Computed values

Formula  Space group  Theory  Remark  Mean altermagnetic splitting in HSE06 [eV]
InFe₃O₆  No. 7  hybrid DFT (HSE06)  -  0.040
InRuO4  I41md  hybrid DFT (HSE06)  -  0.074
FeSbO₄  No. 113  a test of r²SCAN+U's magnetic order (no splitting calculated)  -  0.000
VTe4  P4/mcc  a test of r²SCAN+rVV10's magnetic order (no splitting calculated)  not an altermagnet  0.000
Ru₂BaO₇  No. 40  a test of r²SCAN's magnetic order (no splitting calculated)  not an altermagnet  0.000
Sc₅Gd₃O₁₂  No. 230  hybrid DFT (HSE06)  -  0.006
Co₂O₅P  No. 15  a study of an altermagnet's splitting in HSE06 (with r²SCAN+U's k-mesh correction)  from a coarse k-mesh  0.083
LiNi₂O₅P  No. 9  hybrid DFT (HSE06)  -  0.081
NiO  No. 194  hybrid DFT (HSE06)  -  0.016
Mo₂O₅  No. 66  hybrid DFT (HSE06)  -  0.289
CuO  No. 57  hybrid DFT (HSE06)  -  0.016
Ti₂GeTc₃O₁₂  No. 109  hybrid DFT (HSE06)  -  0.142
rhombohedral FeBiO₃  No. 161  hybrid DFT (HSE06)  -  0.056
Rh2O3(II)-type Fe₂O₃  No. 60  hybrid DFT (HSE06)  -  0.051
V₃O₄  No. 141  hybrid DFT (HSE06)  -  0.082
MnSHBr  No. 31  hybrid DFT (HSE06)  -  0.124
PdAgF₃  No. 167  hybrid DFT (HSE06)  -  0.020
FeMnY₂O₆  No. 14  a test of r²SCAN's magnetic order (no splitting calculated)  not an altermagnet  0.000
Pd₂CoF₆  No. 136  a study of an altermagnet's splitting in HSE06 (with r²SCAN+U's k-mesh correction)  from a coarse k-mesh  0.043
RuCuNd₂O₆  No. 14  a test of r²SCAN's magnetic order (no splitting calculated)  -  0.000
CsMo2Br7  I41/amd  a test of r²SCAN+U+rVV10's magnetic order (no splitting calculated)  not an altermagnet  0.000
Cr₂ZnRb₂Se₄  No. 134  a test of r²SCAN+rVV10's magnetic order (no splitting calculated)  not an altermagnet  0.000
Cs4TlCl6  P4/mnc  a test of r²SCAN+rVV10's magnetic order (no splitting calculated)  not an altermagnet  0.000
rhombohedral perovskite CuLaO₃  -  hybrid DFT (HSE06)  -  0.041